DFT results

Calculations on Pt7Cu4 in P1, #1 with DFT (r2SCAN) yield a heat of formation of -0.11 eV/atom.
With r²SCAN+rVV10, we obtain for LaGdO2Br2 in P4mm, #99 an in-plane (ab) hole effective mass of 2.1 m_e and an effective hole mass along the crystallographic c axis of 1.3 m_e.
Calculations on InTeSe3 in P21/m with r²SCAN+rVV10 yield a CIELAB lightness L* of 74, a CIE a* of -1, a color parameter b* of 1 and a C* value in CIELAB color space of 1.
With r²SCAN shifted to the HSE06 gap, we obtain for ZnAu2O4 in I41/a a refractive index for 589 nm light polarised normal to the c axis of 2.77 and a refractive index at 589 nm for light polarized along c of 2.91.